Computed values

According to RPBE, the Σ11 (441)/(-2-25)[1-10] asymmetric tilt grain boundary in bcc Ta (remark: not checked against measurements; may depend on the cell's size) has a work of separation into two free surfaces of 3.59 J/m².

At the r2SCAN level, the Mo-terminated A15 Mo3Si(001) / 7 O atoms per nm² / Mo2Si-terminated A15 Mo3Si(001) junction (sequence from the lowest layer up, close-packed atomic rows parallel to each other) (remark: this method missed its lab check; an idealized interface) shows a work of separation for the easiest cleavage plane of 2.26 J/m².

At the PBEsol level, the Σ29 (520)[001] symmetric tilt grain boundary in fluorite CoSi2 (remark: not checked against measurements; may include another fault beside the boundary; a lower structure may exist) shows a work of separation into two free surfaces of 3.40 J/m².

At the r2SCAN level, fcc-Ir(111)/S/fcc-Ir(111) with an interfacial S areal density of 12.1 nm⁻² (stacking from bottom to top, close-packed rows parallel, leads aligned) (remark: this method missed its lab check; an idealized interface; a small or negative work is unsure) shows a work of separation for the easiest cleavage plane of -0.09 J/m².

According to r2SCAN, the Ir2Si-terminated MnP-type IrSi(101) / 7.3 Cl atoms per nm² / Ir2Si-terminated MnP-type IrSi(101) junction (listed bottom first, close-packed rows parallel across the junction, the two leads twinned) (remark: this method missed its lab check; an idealized interface; the parted faces rebuild) has a work of separation for the easiest cleavage plane of 0.60 J/m².

At the r2SCAN level, the Σ61 (650)[001] symmetric tilt grain boundary in diamond-cubic Si (remark: not checked against measurements; may depend on the cell's size) shows a work of separation into two free surfaces of 2.86 J/m².

According to r2SCAN, the Σ11 (554)/(-1-18)[1-10] asymmetric tilt grain boundary in bcc W (remark: not checked against measurements) has a work of separation into two free surfaces of 5.28 J/m².

According to r2SCAN, the Σ5 (310)[001] symmetric tilt grain boundary in fcc Au (remark: not checked against measurements) has a work of separation into two free surfaces of 1.78 J/m².

At the r2SCAN level, the Σ21 (4-21)[11-2] symmetric tilt grain boundary in fluorite NiSi2 (remark: not checked against measurements) shows a work of separation into two free surfaces of 1.70 J/m².

According to RPBE, the (0001) twin boundary in WC-type MoP (remark: not checked against measurements) has a work of separation into two free surfaces of 4.94 J/m².

At the PBEsol level, the Σ9 (552)/(-1-12)[1-10] asymmetric tilt grain boundary in CsCl-type IrAl (remark: not checked against measurements) shows a work of separation into two free surfaces of 3.33 J/m².

At the r2SCAN level, Σ3 [11̄0] tilt ATGB in fcc Cu with (557̄) and (1̄1̄3) terminating planes (remark: not checked against measurements; may depend on the cell's size) shows a work of separation into two free surfaces of 2.90 J/m².

At the RPBE level, Σ3 [11̄0] tilt ATGB in fcc Al with (552) and (112) terminating planes (remark: not checked against measurements) shows a work of separation into two free surfaces of 1.56 J/m².

At the r2SCAN level, Σ3 [11̄0] tilt ATGB in fcc Rh with (331̄) and (1 1 13) terminating planes (remark: not checked against measurements; the cut leaves faces that lie above the crystal's plain ones) shows a work of separation into two free surfaces of 4.47 J/m².

According to PBEsol, the Σ7 (321)[-111] symmetric tilt grain boundary in bcc Fe (remark: not checked against measurements; the boundary has opposed moments; the cleaved cell has opposed moments) has a work of separation into two free surfaces of 4.61 J/m².

According to RPBE, the Σ55 (756)[11-2] symmetric tilt grain boundary in bcc Nb (remark: not checked against measurements; the work of separation may be too high) has a work of separation into two free surfaces of 3.26 J/m².

According to RPBE, the [11̄0](112) symmetric tilt grain boundary in C11b-type MoSi₂ (remark: not checked against measurements) has a work of separation into two free surfaces of 2.93 J/m².

At the PBEsol level, the Σ59 (7-13)[11-2] symmetric tilt grain boundary in CsCl-type RhAl (remark: not checked against measurements) shows a work of separation into two free surfaces of 3.36 J/m².

According to PBEsol, the C40 NbSi₂(0001) homojunction at an interfacial O coverage of 6.7 atoms nm⁻² (sequence from the lowest layer up, close-packed atomic rows parallel to each other) (remark: the same calculation in r2SCAN missed its lab check; an idealized interface; the parted faces rebuild) has a work of separation for the easiest cleavage plane of 2.49 J/m².

According to PBEsol, the CsCl-type NiAl(110) / 27.6 O atoms per nm² / CsCl-type NiAl(110) junction (listed from the bottom up, close-packed rows parallel) (remark: the same calculation in r2SCAN missed its lab check; an idealized interface; the parted faces rebuild; a lower structure may exist) has a work of separation for the easiest cleavage plane of 2.27 J/m².

According to HSE06, the Σ27 (115)[1-10] symmetric tilt grain boundary in diamond-cubic Ge (remark: not checked against measurements) has a work of separation into two free surfaces of 1.77 J/m².

According to r2SCAN, the Σ59 (7-13)[11-2] symmetric tilt grain boundary in rock-salt HfN (remark: not checked against measurements) has a work of separation into two free surfaces of 2.46 J/m².

At the r2SCAN level, an interlayer of boron (8.2 atoms/nm²) sandwiched between the Al-terminated and Al₂-terminated (110) surfaces of θ-phase CuAl₂ (sequence from the lowest layer up, close-packed atomic rows parallel to each other) (remark: this method missed its lab check; an idealized interface; the parted faces rebuild; a lower structure may exist) shows a work of separation for the easiest cleavage plane of 2.21 J/m².

According to r2SCAN, the Σ3 (111)[1-10] symmetric tilt grain boundary in bcc Mo (remark: not checked against measurements) has a work of separation into two free surfaces of 4.41 J/m².

According to PBEsol, the Σ11 (113)[1-10] symmetric tilt grain boundary in rock-salt ZrN (remark: not checked against measurements) has a work of separation into two free surfaces of 2.56 J/m².

According to RPBE, the Σ35 (513)[11-2] symmetric tilt grain boundary in CsCl-type RuAl (remark: not checked against measurements) has a work of separation into two free surfaces of 3.09 J/m².

According to RPBE, symmetric [11̄00] tilt GB on the (112̄2) plane in hcp Zr (remark: not checked against measurements; a lower structure may exist; the work of separation may be too high; the boundary is a wide layer) has a work of separation into two free surfaces of 3.01 J/m².

At the r2SCAN level, the Σ29 (423)[11-2] symmetric tilt grain boundary in rock-salt MgO (remark: not checked against measurements) shows a work of separation into two free surfaces of 2.74 J/m².

According to RPBE, the Σ5 (001) twist grain boundary in rock-salt TiC (remark: not checked against measurements) has a work of separation into two free surfaces of 1.20 J/m².

At the RPBE level, the (22-45) twin boundary in WC-type TaN (remark: not checked against measurements; a lower structure may exist; the cut leaves faces that lie above the crystal's plain ones) shows a work of separation into two free surfaces of 3.05 J/m².

At the RPBE level, the Σ13 (431)[-111] symmetric tilt grain boundary in L12 Al3Sc (remark: not checked against measurements) shows a work of separation into two free surfaces of 1.77 J/m².

According to RPBE, symmetric [12̄10] tilt GB on the (303̄1) plane in hcp Os (remark: not checked against measurements) has a work of separation into two free surfaces of 4.72 J/m².